Calculated properties

- Eu4Bi2O (space group I4/mmm): r2SCAN+rVV10 heat of formation -1.72 eV per atom
- hexagonal CuTaS<sub>2</sub> (space group P6<sub>3</sub>mc): r²SCAN modulus of rigidity 67 GPa, Young's modulus (Y) 172 GPa
- FeSiF6 (space group P-1): r2SCAN+U mean atomic volume 11.4 Å3/atom
- triclinic In<sub>2</sub>Ti<sub>3</sub>TeO<sub>12</sub> (space group P1): r²SCAN magnetic moment 0.00 Bohr magnetons per atom